Computed values

Crystal; Case; Functional; Remark; Vertical charge transition level above the In0.5Ga0.5As VBM (charge -2 → -3) [eV]; Relaxation energy after the vertical transition from charge -2 to -3 [eV]; Vertical charge transition level above the In0.5Ga0.5As VBM (charge -3 → -2) [eV]; Relaxation energy after the vertical transition from charge -3 to -2 [eV]; Mass-weighted structural difference between the equilibrium geometries in charge states -2 and -3 [amu^½ Å]
V_In near the interface of Al2O3 with cation-terminated In0.5Ga0.5As(001); 0.3 Å into the In0.5Ga0.5As from interface 2, the lower cation-terminated (001) face of In0.5Ga0.5As against Al2O3, at a site bonded to 2 As + 3 O; HSE06; "one site in one model; one charge is only metastable; includes a wider rearrangement of the stack; this method missed its lab check"; 1.10; 0.30; 0.47; 0.34; 6.0